At the harmonic transition-state theory on RPBE//rev-vdW-DF2 level, the reaction MoOBr* → MoO* + Br* on Mo/Si-terminated tetragonal MoSi2(110) shows a base-10 logarithm of the forward reaction rate constant in s⁻¹ at 200 °C of -6.2, a base-10 logarithm of the forward reaction rate constant in s⁻¹ at 300 °C of -2.9, a base-10 logarithm of the forward reaction rate constant in s⁻¹ at 400 °C of -0.6 and a 300 °C reverse rate constant per site at unit coverages, log10(k/s⁻¹) of 7.1. According to harmonic transition-state theory on rev-vdW-DF2, the reaction SiH3N(CH3)2* → SiH2N(CH3)2* + H* on Si-terminated PtSi(011) (axes b < a < c) precovered with 6.3 Cl per nm² (surface cell area 1.58 nm²) (remark: this method missed its lab check on clean surfaces' barriers; may be too fast, as any rise to the separated fragments isn't counted) has a base-10 logarithm of the forward reaction rate constant in s⁻¹ at 200 °C of 1.2, a base-10 logarithm of the forward reaction rate constant in s⁻¹ at 300 °C of 2.8, a base-10 logarithm of the forward reaction rate constant in s⁻¹ at 400 °C of 3.9 and a log10 of the reactive sticking probability at 300 °C, assuming no blocking by the layer of -11.0.